Simulation summary

crystal, symmetry, functional, remark, mixing enthalpy with respect to Imm2 B5N4P and Imm2 Al5N4P [meV atom⁻¹]
AlB4N4P, No. 8, TM, doubtful: it includes the strain energy of another functional's geometry, 56.00